{"formula": "HgSiSe", "sg": "P3m1, trigonal", "case": "P = 1 GPa", "xc": "WC", "DOS near EF (about ±0.2 eV) [states/eV per atom]": 0.287, "mean Fermi speed [10⁵ m/s]": 7.281}
{"formula": "Ba-Fe compound Ba₄Fe", "sg": "Pm3̄m, cubic", "xc": "WC", "DOS near EF (about ±0.2 eV) [states/eV per atom]": 1.077, "DOS spin polarization near EF [%]": -21.17, "max. atomic spin moment ms [μ_B]": 2.668}
{"formula": "Mg₂CaAsSb", "sg": "P3m1, trigonal", "xc": "DFT-PBEsol", "atomic volume [Å^3/atom]": 25.4}
{"formula": "CSe₂", "sg": "P4₂/mnm, tetragonal", "case": "at 3 GPa, initial structure P41212", "xc": "HSE06+D3", "ΔH relative to P42/mnm [meV per atom]": 0.19}